formula, space group, system, functional, remark, result
WV3S8, P-6m2, constrained to the WMo3S8 lattice, rVV10, without LO-TO splitting, highest Γ-point phonon frequency 409 1/cm
Ti4Ru3Ag, Pmmm, -, optB88-vdW, -, "near-Fermi-level density of states (DOS, window half-width ≈ 0.2 eV) 0.665 states/eV per atom"